Computed values

HN$_{4}$SiY$_{3}$ (I4/mcm) | r2SCAN | formation energy -1.57 eV per atom
Al$_{3}$SiTi$_{4}$ (P4/mmm) | r2SCAN | formation energy -0.47 eV per atom